DFT results

HSE06 run on Y3Sn7 in Cmmm, (100) surface, 4.4 Å film finished: calculated E_gap = 0.0 eV
HSE06 run on Ta5Sn, (010) film, about 14 Å thick ({110} on the underlying cubic axes), with Nb for the outermost Ta finished: electron work function = 4.8 eV
PET-OMAD-S (machine-learned potential) run on Au4Mg3Y2 in P-3m1 finished: volume per atom = 20 A^3/atom
r²SCAN run on CNSTl in Pbcm finished: volume per atom = 22 A^3/atom